Simulation summary

Task: estimate the r²SCAN result for LaAuSO2 (P21) (-3.6% biaxial strain in the (001) plane).
Answer: elastic strain energy 15.84 meV/atom and mean in-plane stress σ<sub>∥</sub> (positive = tensile) -3.573 GPa

Q: What does r2SCAN+D3(BJ) give for In2Ga2SSe3 (Pm) (-2% biaxial strain in the (001) plane)?
A: The elastic strain energy is 7.012 meV/atom and the mean in-plane stress σ<sub>∥</sub> (positive = tensile) is -2.214 GPa.

Task: estimate the HSE12s result for intermetallic Zr<sub>2</sub>VAl<sub>3</sub> (R-3m, rhombohedral) (uniaxially strained by -2.4% along [0001]) (remark: doubtful).
Answer: elastic strain energy 7.405 meV/atom and applied uniaxial stress (σ > 0 for tension) -5.664 GPa

Task: estimate the r2SCAN+SOC result for In<sub>5</sub>AlAs<sub>2</sub>Sb<sub>4</sub> (P3m1, trigonal) (+2% equibiaxial strain in (0001)).
Answer: elastic strain energy 7.611 meV/atom and mean in-plane stress σ<sub>∥</sub> (positive = tensile) 1.855 GPa

Task: estimate the PET-MAD-S 1.6+D3(BJ) (machine-learned potential) result for GaBNP (Pmc21) (-1.2% uniaxial strain along [100]).
Answer: elastic strain energy 1.533 meV/atom and applied uniaxial stress (σ > 0 for tension) -3.534 GPa

Q: What does r2SCAN+D3(BJ)-ATM+SOC give for β-TaNO (P2<sub>1</sub>/c, monoclinic) ((010) plane strained biaxially by +1.6%, remaining dimensions unchanged)?
A: The elastic strain energy is 10.81 meV/atom and the mean in-plane stress σ<sub>∥</sub> (positive = tensile) is 9.862 GPa.

Q: What does PBEsol give for calcium oxide (-2% equibiaxial strain in (111))?
A: The elastic strain energy is 9.113 meV/atom and the mean in-plane stress σ<sub>∥</sub> (positive = tensile) is -5.225 GPa.

Task: estimate the r2SCAN+rVV10 result for orthorhombic lead(II) oxide (-0.5% equibiaxial strain in (100)).
Answer: elastic strain energy 0.329 meV/atom and mean in-plane stress σ<sub>∥</sub> (positive = tensile) -0.548 GPa

Task: estimate the PET-OMAD-S+D3(BJ) (machine-learned potential) result for ordered BeS<sub>0.5</sub>Se<sub>0.5</sub> (P-4m2, tetragonal) (-1% equibiaxial strain in (100)).
Answer: elastic strain energy 1.909 meV/atom and mean in-plane stress σ<sub>∥</sub> (positive = tensile) -2.045 GPa

Q: What does r²SCAN give for the lithium lanthanum aluminum oxide Li<sub>2</sub>LaAlO<sub>4</sub> (I-42m, tetragonal) (+0.8% equibiaxial strain in (110))?
A: The elastic strain energy is 0.799 meV/atom and the mean in-plane stress σ<sub>∥</sub> (positive = tensile) is 1.404 GPa.

Task: estimate the PBEsol result for FeSi-type RuGe (+0.75% equibiaxial strain in (111)).
Answer: elastic strain energy 1.940 meV/atom and mean in-plane stress σ<sub>∥</sub> (positive = tensile) 2.911 GPa

Q: What does WC give for the calcium lead tin telluride CaPb<sub>2</sub>SnTe<sub>4</sub> (P2/m, monoclinic) (uniaxially strained by -1.2% along [001])?
A: The elastic strain energy is 0.650 meV/atom and the applied uniaxial stress (σ > 0 for tension) is -0.526 GPa.

Task: estimate the PBEsol result for NaCl-type magnesium selenide (+3% equibiaxial strain in (110)).
Answer: elastic strain energy 14.73 meV/atom and mean in-plane stress σ<sub>∥</sub> (positive = tensile) 3.766 GPa

Q: What does PBEsol give for beta-Y2Si2O7 (C2/m) (-0.75% biaxial strain in the (100) plane)?
A: The elastic strain energy is 0.847 meV/atom and the mean in-plane stress σ<sub>∥</sub> (positive = tensile) is -1.398 GPa.

Q: What does MEAM (force field) give for rock-salt aluminum nitride (uniaxially strained by -0.8% along [111])?
A: The elastic strain energy is 1.059 meV/atom and the applied uniaxial stress (σ > 0 for tension) is -4.969 GPa.

Task: estimate the MACE-MPA-0 (machine-learned potential) result for intermetallic YZnSn<sub>2</sub> (P4/nmm, tetragonal) ((001) plane strained biaxially by +1%, remaining dimensions unchanged).
Answer: elastic strain energy 2.286 meV/atom and mean in-plane stress σ<sub>∥</sub> (positive = tensile) 1.509 GPa

Task: estimate the MACE-MPA-0 (machine-learned potential) result for intermetallic LaAg<sub>2</sub>Al<sub>2</sub> (I4/mmm, tetragonal) (uniaxial strain ∥ [110]: +3%, transverse dimensions constant).
Answer: elastic strain energy 6.563 meV/atom and applied uniaxial stress (σ > 0 for tension) 3.110 GPa

Q: What does Vashishta (force field) give for wurtzite indium phosphide (uniaxially strained by -0.8% along [11-20])?
A: The elastic strain energy is 0.418 meV/atom and the applied uniaxial stress (σ > 0 for tension) is -0.648 GPa.

Task: estimate the PET-MAD-S 1.6 (machine-learned potential) result for chalcostibite copper antimony disulfide (Pnma, orthorhombic) (uniaxially strained by +3% along [100]).
Answer: elastic strain energy 5.284 meV/atom and applied uniaxial stress (σ > 0 for tension) 2.663 GPa

Q: What does PBEsol give for CdZnSeTe (R3m, rhombohedral) (+1.6% equibiaxial strain in (10-10))?
A: The elastic strain energy is 3.312 meV/atom and the mean in-plane stress σ<sub>∥</sub> (positive = tensile) is 1.296 GPa.

Q: What does PBEsol give for Cd<sub>5</sub>ZnSSe<sub>5</sub> (R3, rhombohedral) ((0001) plane strained biaxially by +1%, remaining dimensions unchanged)?
A: The elastic strain energy is 2.032 meV/atom and the mean in-plane stress σ<sub>∥</sub> (positive = tensile) is 1.204 GPa.

Q: What does PBEsol give for the beryllium cadmium telluride BeCd<sub>2</sub>Te<sub>3</sub> (P3m1, trigonal) (+2.4% equibiaxial strain in (0001))?
A: The elastic strain energy is 7.818 meV/atom and the mean in-plane stress σ<sub>∥</sub> (positive = tensile) is 1.701 GPa.

Q: What does r²SCAN give for InAlPAs (Pmm2, orthorhombic) (uniaxially strained by -1.5% along [001])?
A: The elastic strain energy is 1.129 meV/atom and the applied uniaxial stress (σ > 0 for tension) is -0.977 GPa.

Q: What does r2SCAN+D3(BJ) give for Rb2SrCd2S4 (C2/m) (+2% biaxial strain in the (001) plane)?
A: The elastic strain energy is 4.724 meV/atom and the mean in-plane stress σ<sub>∥</sub> (positive = tensile) is 1.301 GPa.

Q: What does mBEEF give for ordered Ge<sub>0.5</sub>Si<sub>0.5</sub>C (P-4m2, tetragonal) (+1% equibiaxial strain in (001))?
A: The elastic strain energy is 2.909 meV/atom and the mean in-plane stress σ<sub>∥</sub> (positive = tensile) is 4.424 GPa.

Task: estimate the r²SCAN result for ordered Ga<sub>0.25</sub>Al<sub>0.75</sub>As (P-43m, cubic) ((001) plane strained biaxially by +3%, remaining dimensions unchanged).
Answer: elastic strain energy 20.32 meV/atom and mean in-plane stress σ<sub>∥</sub> (positive = tensile) 4.506 GPa

Task: estimate the AM05 result for ordered Sn<sub>0.25</sub>Si<sub>0.75</sub> (Cmcm, orthorhombic) (-1.5% equibiaxial strain in (100)) (remark: doubtful).
Answer: elastic strain energy 3.768 meV/atom

Q: What does GFN1-xTB (tight binding) give for GeSi<sub>2</sub> (I-4m2, tetragonal) (-2% equibiaxial strain in (001))?
A: The elastic strain energy is 7.248 meV/atom and the mean in-plane stress σ<sub>∥</sub> (positive = tensile) is -2.611 GPa.

Task: estimate the PBEsol result for the gallium aluminum arsenide GaAl<sub>2</sub>As<sub>3</sub> (I-4m2, tetragonal) (+1.2% equibiaxial strain in (110)).
Answer: elastic strain energy 2.119 meV/atom and mean in-plane stress σ<sub>∥</sub> (positive = tensile) 1.261 GPa

Task: estimate the EAM (force field) result for intermetallic WAl<sub>5</sub> (R32, rhombohedral) (uniaxially strained by +2.4% along [1-100]) (remark: doubtful: it relaxed to a cell whose proportions differ from the given one's by over 8%).
Answer: elastic strain energy 1.995 meV/atom and applied uniaxial stress (σ > 0 for tension) 1.370 GPa

Q: What does PET-MAD-S 1.6 (machine-learned potential) give for 9R perovskite barium metasilicate (uniaxially strained by -1.5% along [1-100])?
A: The elastic strain energy is 2.000 meV/atom and the applied uniaxial stress (σ > 0 for tension) is -3.631 GPa.

Q: What does SevenNet-l3i5 (machine-learned potential) give for SnGe<sub>4</sub>Se<sub>4</sub>Te (R3m, rhombohedral) (-0.75% equibiaxial strain in (0001))?
A: The elastic strain energy is 0.554 meV/atom and the mean in-plane stress σ<sub>∥</sub> (positive = tensile) is -0.459 GPa.